DFT results

r2SCAN meta-GGA gives an O atom (bonded to 2 In and 2 Zn; 3.16 Å from the defect) at interstitial H (charge -1; as H on metal; nearest metals Zn at 1.7 Å, In at 1.8 Å, Zn at 2.9 Å, In at 3.2 Å and Ga at 3.3 Å) in a-InGaZnO4 at a low density of 4.75 g/cm³ (remark: not checked against measurements; a learned potential made the glass; usually not the lowest form at this charge; without the cell's charged background, about 0.2 eV higher per unit of positive charge; with the core hole its sign may differ) an initial-state O 1s binding-energy shift (relative to its element's mean in the defect-free film) of -0.17 eV and an initial-state O 1s binding-energy shift (relative to the same atom without the defect) of -0.28 eV.